crystal & system & theory & remark & result \\
\hline
amorphous In-Ga-Zn oxide (In:Ga:Zn = 2:2:1) & O atom (neighbours Zn at 1.91 Å (which has 4 O), Ga at 1.95 Å (6 O), Ga at 1.97 Å (4 O); 2.42 Å from the defect) at interstitial H (charge -1; as H on metal; nearest metals In at 1.8 Å, Ga at 1.9 Å, Zn at 3.3 Å, In at 3.4 Å and In at 3.4 Å) & LAK ΔSCF on r2SCAN geometries & not checked against measurements; a learned potential made the glass; usually not the lowest form at this charge; includes a lasting rearrangement of the glass; without the cell's charged background, about 0.2 eV higher per unit of positive charge & EB(O 1s) − ⟨EB(O 1s, defect-free film)⟩ -0.57 eV \\
5-layer stack of WSe2 in AbA BcB CaC AcA BaB stacking & sites lettered from the bottom, anions in capitals & optB86b-vdW & not checked against measurements & lattice constant (fixed at the monolayer value) 3.297 angstrom; interlayer E_bind (per interface) 24.99 meV/Å^2; electrostatic potential of the top vacuum region relative to the bottom one -50.9 mV; vertical 2D polarization (up is positive) -0.451 pC/m \\
solution-phase reaction HF + GeH₂(OH)(GeH₃) → H₂O + GeH₂F(GeH₃) (solvent: water) & undissociated molecules at 1 mol/L in pure water, no explicit solvent & LC-ωPBE-D3(BJ)/SMD//B3LYP-D4 & checked against only a few measurements; the continuum hydrates HF too weakly & Gibbs free energy change for the reaction at 25 °C -33.4 kJ/mol \\
methylated amorphous SiO2 (a model of SiOCH), with 2.8 Si-CH3 and 1.4 OH per nm² & reaction O-H* + APTES → O-Si(OEt)2(C3H8N)* + EtOH (APTES = (3-aminopropyl)triethoxysilane), 1.45 nm² cell, gas at 10 Pa & transition-state theory on r2SCAN+rVV10 & this method missed its lab check on sticking probabilities; one patch of a glass that a learned potential made; the slab may have a lower form & log10 of the net rate per site in s⁻¹ at 150 °C, for this reaction in the absence of competing ones -3.6; log10 of the net rate per site in s⁻¹ at 250 °C, for this reaction in the absence of competing ones -4.0; log10 of the net rate per site in s⁻¹ at 350 °C, for this reaction in the absence of competing ones -4.3; log10 of the net rate per site in s⁻¹ at 450 °C, for this reaction in the absence of competing ones -4.5 \\